Simulation summary

O28 P7 Re1 Zr4 [P1, #1]
functional: HSE06
calculated band gap: 2.85 eV

La1 O6 Tl3 [Ia$\bar{3}$, #206]
functional: HSE06
calculated band gap: 1.31 eV